First-principles data

Formula; Symmetry; Theory; Result
monoclinic InMnNaCl4; P2_1/m; r2SCAN+U+rVV10; "average Bader volume of Na 9.8 Å^3; average Bader volume of Mn 13.2 Å^3; average Bader volume of In 30.6 Å^3; average Bader volume of Cl 33.4 Å^3"
tetragonal CuTiZr2; P4/mmm; r²SCAN; "average Bader volume of Zr 19.8 Å^3; average Bader volume of Ti 16.2 Å^3; average Bader volume of Cu 19.0 Å^3"